Formula, System, Method, Remark, Energy of the proposed path's top above the adsorbed reactant [eV]
the reaction Ni(Me-amd)2* → Ni(Me-amd)* + Me-amd* on Al/Ni-terminated NiAl(110) precovered with 12.2 Al per nm², "1.64 nm² cell, Me-amd: N,N'-dimethylacetamidinate", rev-vdW-DF2, "this method missed its lab check on clean surfaces' barriers; the surface itself rearranges; an adsorbed state may be short-lived; the barrier may be far too high, as the top wasn't joined to the reactant; no saddle, as the path falls straight to the products; further bonds break past the saddle", 0.69